DFT results

With PBE+D3(BJ), we obtain for AlYO₃ (#156) a calculated smallest direct gap of 3.054 eV.